Calculated properties

formula & space group & system & measured & method & remark & result \\
\hline
TaCuSrS4 & P2_1/m, no. 11 & free carriers (electrons) & - & HSE06+SOC & - & Seebeck coefficient at 900 K (doping 1e+18 per cm³) -778 μV/K; Seebeck coefficient at 900 K (doping 1e+19 per cm³) -579 μV/K; Seebeck coefficient at 900 K (doping 1e+20 per cm³) -381 μV/K; Seebeck coefficient at 900 K (doping 1e+21 per cm³) -185 μV/K \\
chalcopyrite InLiTe2 & - & free carriers (electrons) & - & r2SCAN+SOC & - & Seebeck coefficient at 300 K (doping 1e+18 per cm³) -339 μV/K; Seebeck coefficient at 300 K (doping 1e+19 per cm³) -174 μV/K; Seebeck coefficient at 300 K (doping 1e+20 per cm³) -109 μV/K; Seebeck coefficient at 300 K (doping 1e+21 per cm³) -62 μV/K \\
CuYTe2 & P3m1, no. 156 & - & - & r2SCAN meta-GGA & signs depend on the cell's orientation & second-harmonic coefficient (d33) -57.8 pm/V; second-harmonic coefficient (d22) 50.9 pm/V; second-harmonic coefficient (d31) -18.4 pm/V \\
NbO2 & C2/m & - & - & HSE06+SOC & - & undoped Seebeck coefficient (300 K) -131 μV/K; undoped Seebeck coefficient (600 K) -130 μV/K; undoped Seebeck coefficient (900 K) -131 μV/K \\
Zn3CdSe4 & P-4m2, no. 115 & - & - & r2SCAN meta-GGA & - & powder d 20.6 pm/V; largest d with pump and harmonic polarised alike 28.2 pm/V; Miller ratio 0.127 pm/V \\
Ge7Si9 & Pm, no. 6 & - & - & r2SCAN+SOC & The undoped crystal's own electrons and holes change the coefficient by 10 μV/K or more up to 10¹⁸ per cm³ at 600 K and up to 10¹⁹ at 900 K, and the second set's often at heavier doping and lower temperature too. Those values hang on the gap, and on giving electrons and holes the same relaxation time. r2SCAN usually makes a gap too narrow. HSE06 gives these bands a gap of 0.95 eV & undoped conductivity over relaxation time (best conducting, 300 K) 1.5e-05 ×10¹⁸ per Ω m s; undoped conductivity over relaxation time (best conducting, 600 K) 0.019 ×10¹⁸ per Ω m s; undoped conductivity over relaxation time (best conducting, 900 K) 0.29 ×10¹⁸ per Ω m s; undoped conductivity over relaxation time (second, 300 K) 1.2e-05 ×10¹⁸ per Ω m s; undoped conductivity over relaxation time (second, 600 K) 0.017 ×10¹⁸ per Ω m s; undoped conductivity over relaxation time (second, 900 K) 0.25 ×10¹⁸ per Ω m s \\
ZnNa2Ge2S6 & Cc, no. 9 & - & - & r2SCAN meta-GGA & - & refractive indices for light polarised (at θ = 82° from z and φ = 180° from x) 2.029; refractive indices for light polarised (along b) 2.124; refractive indices for light polarised (at θ = 8° from z and φ = 0° from x) 2.148 \\
liberite (BeLi2SiO4) & - & - & density 2.69 g/cm³ (liberite, measured specific gravity) & r2SCAN meta-GGA & - & energy above hull 0.0 meV/atom; cohesive energy 5.70 eV/atom; density 2.72 g/cm³ \\